Simulation summary

Task: estimate the r2SCAN+rVV10 result for LaZn(110) grown on tetragonal PbTiO3(100).
Answer: shortest distance across 2.42 Å and interface dipole -0.39 eV

Q: What does r2SCAN+rVV10 give for Ru5Si3(110) grown on hexagonal Si3N4(10-10)?
A: The shortest distance across is 1.92 Å and the interface dipole is -0.56 eV.

Q: What does r2SCAN+rVV10 give for bcc W(110) grown on In2Se3(10-10)?
A: The shortest distance across is 2.51 Å and the interface dipole is 0.25 eV.

Task: estimate the r2SCAN+rVV10 result for CuSe2(101) grown on cubic GeTe(100).
Answer: shortest distance across 2.74 Å and interface dipole 0.47 eV

Q: What does r2SCAN+rVV10 give for LaSe(100) grown on Sb2Te3(0001)?
A: The shortest distance across is 3.23 Å and the interface dipole is -1.84 eV.

Q: What does r2SCAN+rVV10 give for ZrW2(110) grown on c-BN(110)?
A: The shortest distance across is 2.05 Å and the interface dipole is -1.15 eV.

Q: What does r2SCAN+rVV10 give for BaAu2P4(001) grown on ZnAl2Se4(100)?
A: The shortest distance across is 2.30 Å.

Task: estimate the r2SCAN+rVV10 result for LuRh2(110) grown on FeP2(010).
Answer: shortest distance across 2.20 Å and interface dipole -1.51 eV